formula	symmetry	functional	width of hyperbolic range [eV]	mean interband ε2 from 800 to 2500 nm
SrIr2Si2	P4/nmm	r²SCAN	0.00	37
Sc4MgRhIr2	R-3m	r²SCAN	0.00	35
Mg5RhAg	P4/mmm	r²SCAN	0.00	38
La2NiGa	P21/m	r²SCAN	0.00	42
VNi12Ge3	P4/mmm	r²SCAN	0.00	60
CaAg2In5	Immm	r²SCAN	0.00	60
SrIrAuGa2	P4/nmm	r²SCAN	0.00	40
BaMg2Zn	R3m	r²SCAN	0.00	36
NbVB3	Cmcm	r²SCAN	0.00	48
Ba2Mg5In3	P-4m2	r²SCAN	0.00	22
La2PdGa2	C2/m	r²SCAN	0.00	39
Au6In2Ga	P-3m1	r²SCAN	0.00	37
Pt4Sn	I4/m	r²SCAN	0.00	41
La2PdAu3Al4	P-4m2	r²SCAN	0.00	36
Y3Mg3Rh2Cu	P-62m	r²SCAN	0.00	44
ScMg2Cu	I4/mmm	r²SCAN	0.00	31